barium tungsten molybdenum oxide (Ba2WMoO8) (space group I-4, no. 82) | r²SCAN | formation enthalpy -2.82 eV/atom